| Formula | Symmetry | Case | Method | Remark | Fermi contact term for ⁶⁹Ga [MHz] | Dipolar hyperfine coupling T(⁶⁹Ga) (A∥ = A_iso + 2T) [MHz] |
|---|---|---|---|---|---|---|
| wurtzite gallium nitride | P6₃mc | Mg_Ga-Mg_Ga pair, charge -1, spin 1/2, about Cs symmetry, nucleus: Ga with 4 N at 1.91 to 1.96 Å, 3.7 Å from the atom with the most spin, mean of 2 alike | DFT-HSE06 | the isotropic part lacks core polarization | -7.05 | 0.32 |
| beta-gallium(III) oxide | - | Os_Ga defect, charge +1, spin 1, on the Ga site with 6 O at a mean 2.00 Å, about Cs symmetry, nucleus: Ga with 4 O at 1.82 to 1.90 Å, 3.36 Å from the atom with the most spin | PBEsol on HSE06 geometries | the isotropic part lacks core polarization | 31.0 | 2.00 |
| zincblende gallium arsenide | - | B_Ga-V_Ga pair, charge -1, spin 1, about Cs symmetry, nucleus: Ga with 4 As at 2.44 to 2.50 Å, 4.32 Å from the atom with the most spin, mean of 2 alike | DD-PBE0 on HSE06 geometries | the isotropic part lacks core polarization | -10.8 | 1.10 |